Simulation summary

Crystal & Space group & Case & Functional & Remark & Isotropic ¹⁹F hyperfine coupling a [MHz] & Axial ¹⁹F hyperfine coupling b (A∥ = a + 2b) [MHz] \\
\hline
InGaZnO4 & P2/m & F on O's site next to interstitial F, Ga and Zn ordered in rows, charge +1, spin 1/2, on the O site with 2 Ga and 2 Zn at a mean 1.99 Å, about C1 symmetry, nucleus: F with 1 Ga at 1.91 Å and 2 Zn at 1.95 to 2.07 Å, part of the defect, 2.33 Å from the atom with the most spin & DFT-HSE06 & in a test radical the isotropic part was over 25% off the all-electron value & 25.0 & 38.0 \\